Simulation summary

r2SCAN gives ZnBeAlF<sub>7</sub> in P2<sub>1</sub>/m, #11 a net spin moment of 0.00 μB per atom. r2SCAN predicts that Zr5Au2O in I4/mmm has a net spin moment of 0.00 μB per atom. HSE06+D3 predicts that orthorhombic ZnGeN<sub>2</sub> in Pna2<sub>1</sub>, #33 has a net spin moment of 0.00 μB per atom. r2SCAN+rVV10 gives GaTi<sub>4</sub>VO<sub>12</sub> in Cmm2, #35 a net spin moment of 0.00 μB per atom. r2SCAN gives AcRh<sub>2</sub>Ge<sub>2</sub> in I4/mmm, #139 a net spin moment of 0.00 μB per atom. PBEsol gives CsAu(IO<sub>3</sub>)<sub>4</sub> in C2, #5 a net spin moment of 0.00 μB per atom. PBE predicts that ThPt in Pm-3m, #221 has a net spin moment of 0.00 μB per atom. r2SCAN gives ordered NiSn<sub>0.25</sub>Ge<sub>0.75</sub> in P-6m2, #187 a net spin moment of 0.00 μB per atom. PBE predicts that Li2PtSn in F-43m has a net spin moment of 0.00 μB per atom. r2SCAN gives Ce2Ac2O7 in Fd-3m a net spin moment of 0.00 μB per atom. r2SCAN gives PrNiP<sub>2</sub> in I-4m2, #119 (remark: 4f moments left out) a net spin moment of 0.00 μB per atom. r2SCAN predicts that Hf<sub>5</sub>Pt<sub>19</sub> in P-62m, #189 has a net spin moment of 0.00 μB per atom. r2SCAN gives KY<sub>2</sub>AgS<sub>4</sub> in R3m, #160 a net spin moment of 0.00 μB per atom. r2SCAN+rVV10 predicts that SrV<sub>2</sub>O<sub>6</sub> in C2/m, #12 has a net spin moment of 0.00 μB per atom. PBEsol predicts that ThRhAs in Pnma has a net spin moment of 0.00 μB per atom. r2SCAN+rVV10 predicts that CsCl<sub>3</sub> in Pnma, #62 has a net spin moment of 0.00 μB per atom. r2SCAN gives Rb2Al2As2O7 in P-3m1 a net spin moment of 0.00 μB per atom. r2SCAN predicts that LiCaH<sub>3</sub> in Pm-3m, #221 has a net spin moment of 0.00 μB per atom. r2SCAN+rVV10 predicts that PIBr<sub>4</sub> in R-3m, #166 has a net spin moment of 0.00 μB per atom. r2SCAN predicts that LuInO3 in R-3 has a net spin moment of 0.00 μB per atom. r2SCAN gives Mg4PdO6 in C2/m a net spin moment of 0.00 μB per atom. r2SCAN+rVV10 predicts that LuIrPo in F-43m has a net spin moment of 0.00 μB per atom. r2SCAN predicts that CaOsIrSi<sub>2</sub> in I-4m2, #119 has a net spin moment of 0.00 μB per atom. r2SCAN+rVV10 gives HfVGe in I4/mmm, #139 a net spin moment of 0.00 μB per atom.